{"formula": "cubic Sm3Au3Bi4", "sg": "I-43d, No. 220", "case": "antisite Sm on the Au sublattice", "xc": "DFT-HSE06", "remark": "4f levels left out", "(1+/2+) level relative to the valence band maximum [eV]": 0.27, "(1+/2+) level's depth below the conduction band minimum [eV]": 0.50, "(0/1+) level relative to the valence band maximum [eV]": 0.65, "(0/1+) level's depth below the conduction band minimum [eV]": 0.12}
{"formula": "AlGeP", "sg": "P3m1, no. 156", "case": "missing germanium atom (VGe), Wyckoff 1c, x = 2/3, y = 1/3, z = 0.65", "xc": "DD-RSH-CAM", "remark": "further charges may be stable", "(1-/0) level relative to the valence band maximum [eV]": 0.85, "(1-/0) level's depth below the conduction band minimum [eV]": 0.47, "(2-/1-) level relative to the valence band maximum [eV]": 1.31, "(2-/1-) level's depth below the conduction band minimum [eV]": 0.01}
{"formula": "Al₄SnO₇", "sg": "Pmn2₁, no. 31", "case": "tin interstitial (Snᵢ)", "xc": "DFT-HSE06", "remark": "further charges may be stable", "(1+/2+) level relative to the valence band maximum [eV]": 1.95, "(1+/2+) level's depth below the conduction band minimum [eV]": 2.72, "(0/1+) level relative to the valence band maximum [eV]": 2.92, "(0/1+) level's depth below the conduction band minimum [eV]": 1.75}
{"formula": "Cu₂CdGeTe₂Se₂", "sg": "Fmm2, no. 42", "case": "substitutional fluorine on the tellurium site (FTe)", "xc": "DFT-HSE06", "(1-/1+) level relative to the valence band maximum [eV]": 0.45, "(1-/1+) level's depth below the conduction band minimum [eV]": 0.16}
{"formula": "Ga₈As₇P", "sg": "F-43m, no. 216", "case": "arsenic interstitial (Asᵢ)", "xc": "r2SCAN with HSE06 band edges", "(0/1+) level relative to the valence band maximum [eV]": 0.24, "(0/1+) level's depth below the conduction band minimum [eV]": 1.25}
{"formula": "anatase (TiO₂)", "case": "substitutional tantalum on the titanium site (TaTi)", "xc": "r2SCAN with HSE06 band edges", "remark": "further charges may be stable", "(0/1+) level relative to the valence band maximum [eV]": 3.63}
{"formula": "Sb₂Te₃", "sg": "C2/m, no. 12", "case": "substitutional aluminum on the antimony site (AlSb), 4i site at (0.24, 0, 0.68)", "xc": "DFT-HSE06", "remark": "further charges may be stable", "(2-/0) level relative to the valence band maximum [eV]": 0.16, "(2-/0) level's depth below the conduction band minimum [eV]": 0.36}
{"formula": "Al2(CN2)3", "sg": "R-3c", "case": "Al on N's site", "xc": "r2SCAN with HSE06 band edges", "remark": "further charges may be stable", "(2-/0) level relative to the valence band maximum [eV]": 3.26, "(2-/0) level's depth below the conduction band minimum [eV]": 0.92}
{"formula": "In₇AlAs₈", "sg": "F-43m, no. 216", "case": "missing indium atom (VIn), crystallographic site 4a located at 0, 0, 0", "xc": "DFT-HSE06", "(1+/3+) level relative to the valence band maximum [eV]": 0.30, "(1+/3+) level's depth below the conduction band minimum [eV]": 0.40}
{"formula": "Cu₃POSe₃", "sg": "Cm, no. 8", "case": "interstitial hydrogen atom (Hᵢ)", "xc": "DD-RSH-CAM", "(1-/1+) level relative to the valence band maximum [eV]": 1.14, "(1-/1+) level's depth below the conduction band minimum [eV]": 0.58}
{"formula": "rhombohedral perovskite LaAlO₃", "case": "nitrogen-hydrogen pair (N_O–Hᵢ)", "xc": "PBE0", "(4+/5+) level relative to the valence band maximum [eV]": 0.72, "(2-/0) level relative to the valence band maximum [eV]": 5.52}
{"formula": "Sb₂Se₃", "sg": "C2/m, no. 12", "case": "selenium-on-antimony antisite (SeSb), 4i site at (0.11, 0, 0.45)", "xc": "DFT-HSE06", "(1-/1+) level relative to the valence band maximum [eV]": 0.28, "(1-/1+) level's depth below the conduction band minimum [eV]": 0.55}